LAK on r2SCAN geometries gives a Ga atom (bonded to 6 O; to 5 O without the defect; 2.52 Å from the defect) at an O vacancy holding two H (charge +2; as one H on metal and a hydroxyl; the missing O was bonded to 1 In and 2 Ga; nearest metals Ga at 1.8 Å, Ga at 2.0 Å, In at 2.6 Å, In at 3.3 Å and In at 3.3 Å) in amorphous In-Ga oxide (In:Ga = 2:1) (remark: such values missed their lab check; a learned potential made the glass; includes a lasting rearrangement of the glass) a quadrupole coupling C_Q of ⁷¹Ga of 24.2 MHz.
LAK on r2SCAN geometries gives a Ga atom (bonded to 4 O at 1.81 to 1.87 Å) in amorphous Ga-Zn-O with Ga:Zn = 2:1 (quenched sample no. 8, free of defects) (remark: such values missed their lab check; a learned potential made the glass; the sign means little, as η is near 1) a quadrupole coupling C_Q of ⁷¹Ga of 11.6 MHz.
HSE06 on r2SCAN geometries predicts that a Ga atom (bonded to 4 O; 3.06 Å from the defect) at interstitial H (charge -1; as a hydroxyl; nearest metals Ga at 2.3 Å, Ga at 2.6 Å, In at 2.6 Å, In at 2.9 Å and Ga at 3.1 Å) in amorphous In-Ga-O with In:Ga = 1:1 (remark: such values missed their lab check; a learned potential made the glass; metals trap two of the electrons, and in HSE06 such forms are almost never as stable as charge +1; includes a lasting rearrangement of the glass) has a quadrupole coupling C_Q of ⁷¹Ga of 18.8 MHz.
r2SCAN gives a Ga atom (bonded to 5 O; 3.95 Å from the defect) at interstitial H (charge -1; as a hydroxyl; nearest metals Ga at 2.4 Å, Ga at 2.5 Å, Ga at 2.7 Å, Ga at 3.3 Å and Ga at 3.3 Å) in a-Ga2O3 (remark: such values missed their lab check; a learned potential made the glass; metals trap two of the electrons; includes a lasting rearrangement of the glass) a quadrupole coupling C_Q of ⁷¹Ga of -15.8 MHz and a field-gradient asymmetry η of 0.42.
r2SCAN predicts that a Ga atom (bonded to 4 O; 3.28 Å from the defect) at an O vacancy (charge +2; the missing O was bonded to 3 Ga; nearest metals Ga at 1.8 Å, Ga at 1.9 Å, Ga at 2.6 Å, Ga at 3.2 Å and Ga at 3.3 Å) in amorphous Ga-Zn oxide (Ga:Zn = 5:1) (remark: such values missed their lab check; a learned potential made the glass; includes a lasting rearrangement of the glass; the sign means little, as η is near 1) has a quadrupole coupling C_Q of ⁷¹Ga of 14.6 MHz and a field-gradient asymmetry η of 0.95.
HSE06 on r2SCAN geometries gives a Ga atom (bonded to 4 O; 3.15 Å from the defect) at an O vacancy with two H 2.1 and 4.1 Å away (charge +2; as one H on metal and a hydroxyl; the missing O was bonded to 1 In and 2 Ga; the metals nearest to the vacant site are Ga at 2.4 Å, In at 2.5 Å, Ga at 2.6 Å, In at 3.2 Å and In at 3.3 Å) in amorphous In-Ga-Zn oxide (In:Ga:Zn = 3:2:1) (remark: such values missed their lab check; a learned potential made the glass) a quadrupole coupling C_Q of ⁷¹Ga of 27.2 MHz.
r2SCAN gives a Ga atom (with a share of the trapped electrons; neighbours O at 1.88, 1.90 and 1.99 Å; nearest metal Zn at 2.34 Å; 4.6 Å from the defect) at interstitial H (charge -1; as a hydroxyl; nearest metals Zn at 2.5 Å, Zn at 2.6 Å, Zn at 3.0 Å, Ga at 3.0 Å and Zn at 3.2 Å) in amorphous Ga-Zn-O with Ga:Zn = 1:1 (remark: such values missed their lab check; a learned potential made the glass; metals trap two of the electrons) a quadrupole coupling C_Q of ⁷¹Ga of -32.4 MHz and a field-gradient asymmetry η of 0.52.
r2SCAN with semicore states predicts that a Ga atom (bonded to 4 O at 1.84 to 1.94 Å) in a-InGaZnO (In:Ga:Zn = 2:3:1) (quenched sample no. 4, free of defects) (remark: such values missed their lab check; a learned potential made the glass) has a quadrupole coupling C_Q of ⁷¹Ga of 17.9 MHz.
r2SCAN with semicore states gives a Ga atom (bonded to 4 O at 1.81 to 1.88 Å) (the lower in coupling of 2 such) in amorphous In-Ga-Zn oxide (In:Ga:Zn = 1:4:1) (defect-free, quenched sample 4) (remark: such values missed their lab check; a learned potential made the glass) a quadrupole coupling C_Q of ⁷¹Ga of 17.6 MHz.
LAK on r2SCAN geometries gives a Ga atom (bonded to 4 O at 1.81 to 1.86 Å) (the higher in coupling of 2 such) in amorphous In-Ga-O with In:Ga = 1:5 (quenched sample no. 3, free of defects) (remark: such values missed their lab check; a learned potential made the glass) a quadrupole coupling C_Q of ⁷¹Ga of 16.4 MHz.
HSE06 on r2SCAN geometries gives a Ga atom (bonded to 5 O; 2.82 Å from the defect) at interstitial H (charge -1; as H on metal; nearest metals Ga at 1.5 Å, In at 2.7 Å, Ga at 2.8 Å, Ga at 3.5 Å and Ga at 3.6 Å) in amorphous In-Ga-O with In:Ga = 1:2 (remark: such values missed their lab check; a learned potential made the glass; usually not the lowest form at this charge; includes a lasting rearrangement of the glass) a quadrupole coupling C_Q of ⁷¹Ga of 16.7 MHz.
r2SCAN gives a Ga atom (bonded to 4 O; 3.12 Å from the defect) at an O vacancy holding two H (charge 0; as two H on metals; the missing O was bonded to 1 Ga and 3 Zn; nearest metals Ga at 1.7 Å, Zn at 2.2 Å, Zn at 2.4 Å, Zn at 2.5 Å and Zn at 3.3 Å) in amorphous Ga-Zn oxide (Ga:Zn = 1:2) (remark: such values missed their lab check; a learned potential made the glass; includes a lasting rearrangement of the glass) a quadrupole coupling C_Q of ⁷¹Ga of -11.8 MHz and a field-gradient asymmetry η of 0.51.